crystal	space group	case	method	remark	result
silicon	-	S–S defect pair (S_Si–S_Si), total spin moment of 0 μB in the +2 charge state and 1 μB in the +1 charge state	DD-r2SCAN	such values missed their lab check	vertical emission energy if radiative (electron capture at charge +2) 0.41 eV; vertical photoionization energy (electron release from charge +1) 0.45 eV; vertical emission energy if radiative (hole capture at charge +1) 0.69 eV; vertical photoionization energy (hole release from charge +2) 0.74 eV
ordered Hf0.5Zr0.5O2	Pc	Si–vacancy defect pair (Si_Hf–V_O), O site, 2 Hf + 1 Zr neighbours at a mean 2.11 Å, net moment 1 μB at charge +1 and 0 μB at charge 0, metastable form at charge +1	r²SCAN	it has rearranged away from the named sites; one charge is never the lowest (negative U); such energies were too low in their lab check	vertical emission energy if radiative (electron capture at charge +1) 1.05 eV; vertical photoionization energy (electron release from charge 0) 3.77 eV
rutile TiO2	P42/mnm	Rh on Ti's site, net spin 2 μB at charge +1 and 1 μB at charge 0, in a metastable form at charge +1 and 0	HISS	depends on the cell's size; the host also self-traps holes; such values missed their lab check	vertical emission energy if radiative (hole capture at charge 0) 0.18 eV; vertical photoionization energy (hole release from charge +1) 1.84 eV
monoclinic hafnium oxide	P21/c	N–vacancy defect pair (N_O–V_O), 4-fold Hf-coordinated O site (mean distance 2.20 Å) and 3-fold Hf-coordinated O site (mean distance 2.08 Å), total magnetic moment 0 μB for q = +1 and 1 μB for q = 0	HSE	the host also self-traps holes; such energies were too low in their lab check	vertical emission energy if radiative (hole capture at charge 0) 2.86 eV; vertical photoionization energy (hole release from charge +1) 5.21 eV